DFT results

At the SevenNet-0 (machine-learned potential) level, delafossite CuRhO2 (-1.5% (0001) biaxial strain) shows an energy relative to the unstrained cell of 3.382 meV/atom and a mean in-plane stress, positive in tension of -2.993 GPa.